Computed values

## AlZn2Ba (R-3m, no. 166)
SevenNet-l3i5 (machine-learned potential) results
bulk modulus B_0: 35 GPa

## Zr5HfC3O2 (Cm, no. 8)
PBEsol results
bulk modulus B_0: 200 GPa

## Sn2Mg2GeO8 (C2/m, no. 12)
PBEsol results
bulk modulus B_0: 99 GPa

## AlSc2N3 (C2/m, no. 12)
PBEsol results
bulk modulus B_0: 223 GPa

## RhPtLaGe2 (P4/nmm, no. 129)
MACE-MPA-0 (machine-learned potential) results
bulk modulus B_0: 113 GPa

## Mo2AsP (Pmc21)
HSE06 results
bulk modulus B_0: 211 GPa

## YScN2 (C2/m)
PBEsol results
bulk modulus B_0: 187 GPa

## Cu4AgNiCo6 (Cm, no. 8)
PBEsol results
bulk modulus B_0: 191 GPa

## Ba4SrTa4O15 (P-3m1)
SevenNet-l3i5 (machine-learned potential) results
bulk modulus B_0: 116 GPa

## Au4YLa (P4/mmm, no. 123)
PBEsol results
bulk modulus B_0: 101 GPa

## SrPdNiZn (R3m)
MACE-MPA-0 (machine-learned potential) results
bulk modulus B_0: 53 GPa

## GaTi3O (Cmcm, no. 63)
MACE-MPA-0 (machine-learned potential) results
bulk modulus B_0: 164 GPa